| Crystal | Case | Method | Remark | Result |
|---|---|---|---|---|
| β-Ga2O3 (C2/m) with Ta on 2.5% of the Ga sites (9.5×10²⁰ cm⁻³) | periodic array of neutral dopants, site beside 6 O, at the undoped r2SCAN lattice, site symmetry m | r2SCAN | the same calculation in HSE06 missed its lab check | spin-orbit correction to the optical effective mass m*_opt in a rigid-band model of the pristine host at equal electron density 0.0 % |
| BP (space group F-43m) doped with 6.7×10²⁰ cm⁻³ C occupying 1.56% of the B sublattice | periodic array of neutral dopants, at the undoped r2SCAN lattice | r2SCAN | the same calculation in HSE06 missed its lab check | spin-orbit correction to the optical effective mass m*_opt in a rigid-band model of the pristine host at equal electron density 0.0 % |
| α-Ga2O3 (R-3c) with Ce on 1.56% of the Ga sites (6.5×10²⁰ cm⁻³) | periodic array of neutral dopants, at the undoped r2SCAN lattice | r2SCAN | the same calculation in HSE06 missed its lab check; dopant states pin the Fermi level, so the carrier count is an estimate | spin-orbit correction to the optical effective mass m*_opt in a rigid-band model of the pristine host at equal electron density 0.0 % |
| Si3Ge (P-4m2) with Tl on 12.5% of the Ge sites (1.5×10²¹ cm⁻³) | ordered alloy, periodic array of neutral dopants, at the undoped r2SCAN lattice | r2SCAN | the same calculation in HSE06 missed its lab check | Δm*_opt/m*_opt due to SOC (undoped host, rigid bands, same p) 2 % |
| AlAs (space group F-43m) doped with 3.4×10²⁰ cm⁻³ Be occupying 1.56% of the Al sublattice | periodic array of neutral dopants, at the undoped r2SCAN lattice | r2SCAN | the same calculation in HSE06 missed its lab check | Δm*_opt/m*_opt due to SOC (undoped host, rigid bands, same p) 24 % |
| Sn-doped AlP (F-43m, 6.25% of Al sites substituted, 1.5×10²¹ cm⁻³) | periodic array of neutral dopants, at the undoped r2SCAN lattice | r2SCAN | the same calculation in HSE06 missed its lab check | spin-orbit correction to the optical effective mass m*_opt in a rigid-band model of the pristine host at equal electron density 0.0 % |
| ZnSe (F-43m) with Al on 1.56% of the Zn sites (3.4×10²⁰ cm⁻³) | periodic array of neutral dopants, at the undoped r2SCAN lattice | r2SCAN | the same calculation in HSE06 missed its lab check | spin-orbit correction to the optical effective mass m*_opt in a rigid-band model of the pristine host at equal electron density 0.0 % |
| bulk GaN (P63mc) in which hafnium occupies 6.25% of the gallium positions (impurity density 2.7×10²¹ cm⁻³) | periodic array of neutral dopants, at the undoped r2SCAN lattice | r2SCAN | the same calculation in HSE06 missed its lab check | spin-orbit correction to the optical effective mass m*_opt in a rigid-band model of the pristine host at equal electron density 0.0 % |
| InAs (F-43m) with Hg on 1.56% of the In sites (2.8×10²⁰ cm⁻³) | periodic array of neutral dopants, at the undoped r2SCAN+rVV10 lattice | r2SCAN | the same calculation in HSE06 missed its lab check | Δm*_opt/m*_opt due to SOC (undoped host, rigid bands, same p) 21 % |